{"compound": "Co2SSe", "space_group": "I-42d", "method": "AM05", "computed band gap [eV]": 0.00}
{"compound": "C14H22Cl2Cu2N4O2", "space_group": "P-1", "system": "at a pressure of 6 GPa", "method": "r²SCAN+D3(BJ)", "lowest optical phonon at the zone centre (negative if imaginary) [cm⁻¹]": 42.86}